Simulation summary

When a Zn atom (bonded to 4 O at 1.95 to 2.01 Å) in a-InGaZnO (In:Ga:Zn = 4:2:3) (pristine structure from quench run 1) is calculated with LAK on r²SCAN geometries (remark: such values missed their lab check; a learned potential made the glass), the electric quadrupole interaction constant C_Q(⁶⁷Zn) is 9.9 MHz.
When an O atom (bonded to 4 In; 3.81 Å from the defect) at an O vacancy (charge +2; the missing O was bonded to 3 In; nearest metals In at 2.1 Å, In at 2.1 Å, In at 2.3 Å, In at 3.5 Å and In at 3.6 Å) in a-In$_2$O$_3$ is calculated with LAK on r²SCAN geometries (remark: such values missed their lab check; a learned potential made the glass; includes a lasting rearrangement of the glass), the nuclear quadrupole coupling constant C_Q of ¹⁷O is 1.99 MHz.